DFT results

At the DFT-PBEsol level, Ag1 Na3 O2 (Ibam) shows a thermal pressure coefficient at room temperature (PBEsol) of 3.69 MPa/K.